{"formula": "wurtzite AlN", "case": "selenium-on-nitrogen substitution, charge +1", "xc": "r2SCAN", "remark": "such values missed their lab check", "initial-state N 1s binding-energy shift from the perfect crystal (mean over 3 atoms 3.1 Å from the defect's centre) [eV]": 0.38, "initial-state N 1s binding-energy shift from the perfect crystal (mean over 6 atoms 3.2 Å from the defect's centre, the lower in value of 2 sorts there) [eV]": 0.50, "initial-state N 1s binding-energy shift from the perfect crystal (mean over 2 atoms 3.2 Å from the defect's centre, the higher in value of 2 sorts there) [eV]": 0.56, "initial-state N 1s binding-energy shift from the perfect crystal (one atom 4.8 Å from the defect's centre) [eV]": 0.83}
{"formula": "β-Si3N4", "sg": "P63/m", "case": "Al on Si's site next to C on N's site, charge 0, on the N site with 3 Si at 1.73 Å", "xc": "r2SCAN", "remark": "such values missed their lab check", "initial-state N 1s binding-energy shift from the perfect crystal (one atom 3.7 Å from the defect's centre) [eV]": -0.12}
{"formula": "wurtzite GaN", "sg": "P63mc", "case": "F on N's site next to F on N's site, charge 0", "xc": "r2SCAN", "remark": "such values missed their lab check", "initial-state N 1s binding-energy shift from the perfect crystal (one atom 4.2 Å from the defect's centre) [eV]": 0.15, "initial-state N 1s binding-energy shift from the perfect crystal (one atom 4.4 Å from the defect's centre) [eV]": -0.27, "initial-state N 1s binding-energy shift from the perfect crystal (one atom 4.5 Å from the defect's centre) [eV]": -0.27, "initial-state N 1s binding-energy shift from the perfect crystal (one atom 4.6 Å from the defect's centre) [eV]": 0.05}
{"formula": "BN", "sg": "#216", "case": "vacancy-vacancy pair (Va_B–Va_N), charge -2", "xc": "r2SCAN", "remark": "such values missed their lab check", "initial-state N 1s binding-energy shift from the perfect crystal (mean over 3 atoms 2.1 Å from the defect's centre) [eV]": -3.82, "initial-state N 1s binding-energy shift from the perfect crystal (one atom 2.6 Å from the defect's centre) [eV]": -1.00}
{"formula": "Si₂N₂O", "sg": "#36", "case": "boron-vacancy pair (B_Si–Va_O), charge +1", "xc": "r2SCAN", "remark": "such values missed their lab check", "initial-state N 1s binding-energy shift from the perfect crystal (one atom 1.8 Å from the defect's centre) [eV]": 0.76, "initial-state N 1s binding-energy shift from the perfect crystal (mean over 2 atoms 1.9 Å from the defect's centre) [eV]": 0.61, "initial-state O 1s binding-energy shift from the perfect crystal (one atom 3.3 Å from the defect's centre) [eV]": 0.64, "initial-state N 1s binding-energy shift from the perfect crystal (one atom 3.4 Å from the defect's centre) [eV]": 0.31, "initial-state N 1s binding-energy shift from the perfect crystal (mean over 2 atoms 3.6 Å from the defect's centre) [eV]": 1.50, "initial-state N 1s binding-energy shift from the perfect crystal (one atom 3.8 Å from the defect's centre) [eV]": 1.68}